{"formula": "MgZn₂S₂Se", "sg": "I-4m2, tetragonal", "xc": "PBEsol", "bulk modulus B0 [GPa]": 67}
{"formula": "Ba₂TiSnS₆", "sg": "R-3, rhombohedral", "xc": "PBEsol", "bulk modulus B0 [GPa]": 70}
{"formula": "LiCa₄Al₃N₆", "sg": "Im-3m, cubic", "xc": "HSE06", "bulk modulus B0 [GPa]": 67}
{"formula": "Ag₂CdSiTe₄", "sg": "I-42m, tetragonal", "xc": "PBEsol", "bulk modulus B0 [GPa]": 48}
{"formula": "Mg₃La₃Cu₂AuZn₃", "sg": "Imm2, orthorhombic", "xc": "PET-OMat-S (machine-learned potential)", "bulk modulus B0 [GPa]": 58}
{"formula": "Mo₂CGe", "sg": "R3m, rhombohedral", "xc": "PBEsol", "bulk modulus B0 [GPa]": 224}
{"formula": "Y₄FeRuNi₂", "sg": "I4/mmm, tetragonal", "xc": "PBEsol", "bulk modulus B0 [GPa]": 103}
{"formula": "Rb₂InBiI₆", "sg": "R3, rhombohedral", "xc": "r²SCAN", "bulk modulus B0 [GPa]": 12}
{"formula": "TaWMo2N4", "sg": "Pmm2", "xc": "PBEsol", "bulk modulus B0 [GPa]": 377}
{"formula": "ordered Y₂As₀.₅Sb₀.₅Bi", "sg": "Cmmm, orthorhombic", "xc": "PBEsol", "bulk modulus B0 [GPa]": 66}
{"formula": "CaMgBi", "sg": "I4/mmm, tetragonal", "xc": "HSE06", "bulk modulus B0 [GPa]": 40}
{"formula": "ordered LiMg₀.₅Zn₀.₅As", "sg": "P-4m2, tetragonal", "xc": "PET-OMat-S (machine-learned potential)", "bulk modulus B0 [GPa]": 52}
{"formula": "Ta₃Mo₄", "sg": "R-3m, rhombohedral", "xc": "PET-OMAD-S (machine-learned potential)", "bulk modulus B0 [GPa]": 227}
{"formula": "CaInICl2", "sg": "Cmc21", "xc": "PBEsol", "bulk modulus B0 [GPa]": 15}
{"formula": "ordered In₁.₅Ga₀.₅Ge₂O₇", "sg": "R-3m, rhombohedral", "xc": "MACE-MPA-0 (machine-learned potential)", "bulk modulus B0 [GPa]": 184}
{"formula": "CdSiN₂", "sg": "I-42d, tetragonal", "xc": "PET-OMAD-S (machine-learned potential)", "bulk modulus B0 [GPa]": 180}